Computed values

## Sn$_{3}$Os$_{2}$FeNb$_{3}$Li$_{3}$ in Imm2
N12-SX results
remark: doubtful: it includes the strain energy of another functional's geometry
ΔH$_{mix}$ relative to LiNbFeSn (F-43m) and LiNbOsSn (F-43m): 6.184 meV/atom